Calculated properties

With PBEsol+D3(BJ), we obtain for w-BN (P63mc) a hole mass (harmonic mean over directions) of 0.691 m_e. With PBEsol, we obtain for trigonal PbAs2O6 (P-31m) (at 7.5 GPa) a change in volume of -5.508 %. With LDA (VWN), we obtain for trigonal VBr2 (P-3m1) (on the lattice of VI2) (remark: doubtful) a hole mass (harmonic mean over directions) of 3.327 m_e. With PBE, we obtain for rhombohedral GeSi2N4 (R3m) (+2.4% uniaxial strain along [1-100]) a mean transverse strain of -0.399 %. Calculations on tetragonal NbFeBa2O6 (P4/mmm) (P4/mmm order with 67% unlike pairs) with LDA+U (remark: doubtful: it includes the strain energy of another functional's geometry) yield an energy relative to the P4/mmm order with 33% unlike pairs of -17.05 meV/atom. Calculations on trigonal ordered In0.5Al0.5N (P3m1) (+1% biaxial strain in the (0001) plane, other dimensions held) with PBEsol yield a lowest optical phonon at the zone centre (negative if imaginary) of 144.9 cm⁻¹. Calculations on trigonal ordered Cd0.25Hg0.25Zn0.5Se (P3m1) (+3% biaxial strain in the (0001) plane) with PET-OMAD-S (machine-learned potential) yield an energy relative to the unstrained cell of 12.61 meV/atom and a mean in-plane stress, positive in tension of 2.578 GPa. With PBEsol, we obtain for tetragonal TiSnPbSrO6 (I-4) a mean electron effective mass of 0.56 m_e.